{"compound": "Sc2Ge2S5", "system": "bromine-on-sulfur substitution (Br(S)) (next to 3 Sc) in a sheet, substituted fraction x = 1/20", "method": "DFT-PBE", "remark": "doubtful", "work function [eV]": 4.61}